First-principles data

[r²SCAN] rutile titania [P4₂/mnm], technetium on the titanium site, q = +3 (remark: such values missed their lab check, which had only other elements): Ti 2p ΔBE (initial state, defective minus perfect crystal, 2-atom average at 3.1 Å from the defect center) = 0.06 eV, initial-state Ti 2p core-level shift ΔE_B with respect to the perfect crystal for the atom at 3.6 Å from the defect centre = -0.18 eV